DFT results

Task: estimate the RPBE//rev-vdW-DF2 result for CH3CH2O on the (111) surface of iridium precovered with 2.9 CH2CHCH2 species per nm² (A = 1.03 nm²) (remark: the same calculation in rev-vdW-DF2 missed its lab check on clean surfaces; the layer rearranges into a higher form than its reference, and a lower one may exist).
Answer: ΔE_form with CH4, H2O and H2 gases as the energy reference 3.23 eV and adsorption energy difference from the bare surface (positive if weaker) 0.60 eV